Computed values

| formula | space group | case | functional | remark | result |
|---|---|---|---|---|---|
| Zn5Se2Te3 | Cm | - | PET-OMAD-S (machine-learned potential) | - | lowest optical phonon at the zone centre (negative if imaginary) 47.95 cm⁻¹ |
| BaPbPI | Pmm2, No. 25 | at a pressure of 0.5 GPa | TPSS | - | calculated band gap 0.2 eV |
| CoPtAl2 | Pmc21, No. 26 | - | PET-OMat-S (machine-learned potential) | without LO-TO splitting | top optical phonon 349 cm-1 |
| FeNbO4 | Cmmm, No. 65 | - | PBE | not the ground state | net moment 0.8 μB/atom |